DFT results

hybrid DFT (HSE06) gives the (100) surface of Zr2Ta2WC5 in C2/m (13.8 Å film) a WF of 4.23 eV.